{"compound": "wurtzite-stannite CdCu₂S₄Si", "method": "r2SCAN", "magnetic moment [μB per atom]": 0.00}